Calculated properties

## ordered ZnTa1.5Nb0.5N4 (space group No. 166)
PBEsol results
remark: doubtful: the cell and its end members may not have kept one structure
enthalpy of mixing ΔH_mix from the Fd-3m end members ZnTa2N4 and ZnNb2N4: 0.610 meV per atom